Computed values

antifluorite Na2O / r2SCAN / calculated smallest direct band-gap energy E_g,dir: 2.62 eV